DFT results

Zr₂Ta₄C₅Si (Pm, no. 6), neutral N in an interstitial position, 24-atom cell, from the pure elements / PBEsol / defect formation energy 0.07 eV
Ti₃Ru (P4/mmm, no. 123), (110) face, 6.4 Å film / PET-OMAD-S (machine-learned potential) / surface formation energy 1.99 J m⁻²